First-principles data

Task: estimate the DFT-PBEsol result for tetragonal CaSc$_2$Au$_3$ (P4/mmm, No. 123).
Answer: bulk elastic modulus 89 GPa

Task: estimate the DFT (LDA) result for 1T-tin diselenide (+4.5% [11$\bar{2}$0] uniaxial strain, lateral dimensions fixed).
Answer: strain energy 16.02 meV/atom and uniaxial stress σ (positive in tension) 4.365 GPa